{"compound": "N2 on amorphous SiO2 with 4.1 OH/nm²", "system": "coverage 0.69 per nm², intact", "method": "r2SCAN+rVV10", "remark": "this method missed its lab check; one small patch, and a learned potential made the glass; the surface is metastable, as it has a lower form", "adsorption energy E_ads (negative = exothermic) [eV]": -0.23}
{"compound": "HNEtMe adsorbed on fluorinated α-Al2O3(0001), with 15.3 bridging F per nm²", "system": "coverage 0.73 per nm², intact", "method": "r2SCAN+rVV10", "remark": "not checked against measurements", "adsorption energy E_ads (negative = exothermic) [eV]": -0.39}
{"compound": "GaMe3 adsorbed on Si(100)-(2×1), with one F on each dimer atom", "system": "coverage 0.85 per nm², intact", "method": "rev-vdW-DF2//r2SCAN+rVV10", "remark": "not checked against measurements; at best metastable, as a reacted form is lower in r2SCAN+rVV10", "adsorption energy E_ads (negative = exothermic) [eV]": -0.33}
{"compound": "AlMe3 adsorbed on bare monoclinic HfO2(001)", "system": "coverage 0.95 per nm², intact", "method": "RPA+rSE@PBEsol//r2SCAN+rVV10", "remark": "not checked against measurements; counts from the monomer, though the vapour can be largely dimers; the surface is metastable, as it has a lower form; at best metastable, as a reacted form is lower in r2SCAN+rVV10", "adsorption energy E_ads (negative = exothermic) [eV]": -2.28}
{"compound": "SiMe3Cl adsorbed on bare β-Si3N4(0001)", "system": "coverage 0.67 per nm², intact", "method": "RPA@PBEsol//r2SCAN+rVV10", "remark": "not checked against measurements; the surface is metastable, as it has a lower form; at best metastable, as a reacted form is lower in r2SCAN+rVV10", "adsorption energy E_ads (negative = exothermic) [eV]": -1.00}